DFT results

We ran DFT (LDA) on Hf3Zr3Rh4Cu2 (I4/mmm) (remark: doubtful: it includes the strain energy of another functional's geometry) and found that its mixing energy relative to Hf3Rh2Cu and Zr3Rh2Cu in the P4/mmm structure is 0.916 meV atom⁻¹.